Compound  Space group  Functional  Result
orthorhombic silver telluride AgTe2  Pnnm  r2SCAN+rVV10  states at Fermi level with spin-orbit coupling 0.47 per eV per atom
rhombohedral calcium lanthanum yttrium telluride CaLa4Y3Te8  R-3m  r2SCAN+rVV10  states at Fermi level with spin-orbit coupling 0.57 per eV per atom
tetragonal LaHfPt intermetallic  P4/nmm  r²SCAN  states at Fermi level with spin-orbit coupling 0.77 per eV per atom; cohesive energy with spin-orbit coupling 5.94 eV/atom
tetragonal Ta4Nb3Mn intermetallic  P4/mmm  r²SCAN  states at Fermi level with spin-orbit coupling 1.04 per eV per atom; cohesive energy with spin-orbit coupling 6.53 eV/atom